Calculated properties

rev-vdW-DF2 run on trigonal Hf3SSe3Te2 (P3m1) finished: density of electronic states g(E) within roughly 0.2 eV on either side of the Fermi level = 0.231 states/eV per atom
EV93 run on tetragonal TaNi6Sn (P4/mmm), +2% biaxial strain in (110), no Poisson relaxation finished: density of electronic states g(E) within roughly 0.2 eV on either side of the Fermi level = 0.607 states/eV per atom
HISS run on rhombohedral RuCo2Ni2 (R-3m), biaxial ε_∥ = -0.8%, (0001) plane finished: density of electronic states g(E) within roughly 0.2 eV on either side of the Fermi level = 0.422 states/eV per atom, spin polarization P close to the Fermi level = -41.49 %, maximum atom-resolved spin moment = 1.846 Bohr magnetons
r2SCAN+rVV10 run on tetragonal TaTiGe (I4/mmm) finished: density of electronic states g(E) within roughly 0.2 eV on either side of the Fermi level = 0.529 states/eV per atom